formula; case; functional; remark; thermochemical threshold energy at 0 K [eV]
the gas-phase ion-pair formation e⁻ + PCl2(OtBu) → PCl2⁻ + OtBu⁺ (rearranged) + e⁻; -; r²SCAN-D4//ωB97X-D3(BJ); not checked against measurements; 7.93
I-loss channel forming TaO2⁻ in DEA to gaseous TaO2I; -; r²SCAN-D4//ωB97X-D3(BJ); not checked against measurements; 1.28
Br-loss channel forming AsO⁻ in DEA to gaseous AsOBr; -; CCSD(T)//ωB97X-D3(BJ); not checked against measurements; 1.54
gas-phase dissociative ionization e⁻ + RuCpH → RuCp⁺ + H + 2 e⁻; -; PBE0-D3(BJ)//ωB97X-D3(BJ); not checked against measurements; 8.81
the gas-phase dissociative electron attachment e⁻ + SnH2(py) → SnH(py)⁻ + H; py: pyridine; B2GP-PLYP-D3(BJ)//ωB97X-D3(BJ); "not checked against measurements; a ground state's spin is unsure"; 2.05
gas-phase dissociative electron attachment e⁻ + Re(NMe2) → Re + NMe2⁻; -; PBE0-D3(BJ)//ωB97X-D3(BJ); not checked against measurements; 1.90
gas-phase dissociative electron attachment e⁻ + SiH2MeCl → SiH2Cl⁻ + CH3; -; r²SCAN-D4//ωB97X-D3(BJ); not checked against measurements; 1.88
gas-phase dissociative electron attachment e⁻ + GaCl2(NHtBu) → GaCl2⁻ + NHtBu; -; ωB97M-V//ωB97X-D3(BJ); not checked against measurements; 0.34
the gas-phase ion-pair formation e⁻ + WH3 → WH2⁺ (rearranged) + H⁻ + e⁻; -; CCSD(T)//ωB97X-D3(BJ); not checked against measurements; 10.34
the gas-phase ion-pair formation e⁻ + IrH2F2 → IrHF2⁺ + H⁻ + e⁻; -; r²SCAN-D4//ωB97X-D3(BJ); not checked against measurements; 12.07
gas-phase dissociative electron attachment e⁻ + SnCl3(SMe) → SnCl2(SMe)⁻ + Cl; -; B2GP-PLYP-D3(BJ)//ωB97X-D3(BJ); not checked against measurements; -0.13
process COF2(g) + e⁻ → CF2(g) + O⁺(g) + 2e⁻; -; PBE0-D3(BJ)//ωB97X-D3(BJ); not checked against measurements; 20.73
gas-phase ion-pair formation e⁻ + YCp3 → YCp2⁺ + Cp⁻ + e⁻; -; ωB97M-V//ωB97X-D3(BJ); not checked against measurements; 7.06
the gas-phase dissociative ionization e⁻ + PO(OMe)2 → PO(OMe)⁺ + OCH3 + 2 e⁻; -; PBE0-D3(BJ)//ωB97X-D3(BJ); not checked against measurements; 12.23
process SiH(NH2)(g) + e⁻ → Si(NH2)(g) + H⁺(g) + 2e⁻; -; PBE0-D3(BJ)//ωB97X-D3(BJ); not checked against measurements; 16.67
the gas-phase dissociative electron attachment e⁻ + HNO → NO + H⁻; -; CCSD(T)//ωB97X-D3(BJ); not checked against measurements; 1.28
gas-phase dissociative ionization e⁻ + SiH3(nBu) → SiH2(nBu)⁺ + H + 2 e⁻; -; PBE0-D3(BJ)//ωB97X-D3(BJ); not checked against measurements; 10.38
Br⁻ formation from gaseous InBr2I by electron-induced ion-pair dissociation, leaving InBrI⁺; -; PBE0-D3(BJ)//ωB97X-D3(BJ); not checked against measurements; 7.44
gas-phase dissociative electron attachment e⁻ + TaF5(NMe3) → TaF4(NMe3)⁻ (as loosely held pieces) + F; -; r²SCAN-D4//ωB97X-D3(BJ); not checked against measurements; 5.64
process SnHBr3(g) + e⁻ → SnBr3(g) + H⁺(g) + 2e⁻; -; ωB97M-V//ωB97X-D3(BJ); not checked against measurements; 16.28
gas-phase ion-pair process e⁻ + HC3N → C2H⁺ + CN⁻ + e⁻; parent molecule: cyanoacetylene; r²SCAN-D4//ωB97X-D3(BJ); not checked against measurements; 14.13
Cl⁻ formation via the gas-phase ion-pair process PtCl + e → Cl⁻ + Pt⁺ + e; -; CCSD(T)//ωB97X-D3(BJ); not checked against measurements; 8.59
the gas-phase dissociative ionization e⁻ + Ti(OMe)4(OH2) → Ti(OMe)4 + H2O⁺ + 2 e⁻; -; ωB97M-V//ωB97X-D3(BJ); not checked against measurements; 12.82
dissociative attachment process e + NbH5 → H⁻ + NbH4 in the gas phase; -; PBE0-D3(BJ)//ωB97X-D3(BJ); not checked against measurements; 1.69